Computed values

At the r2SCAN meta-GGA level, neutral Cu_As in Rb2KCu3As2 [R-3m] (cell size N_atoms = 32) shows a mean outward relaxation of the nearest neighbours around the defect of 0.073 angstrom and a maximum atomic displacement in the host lattice of 0.585 angstrom.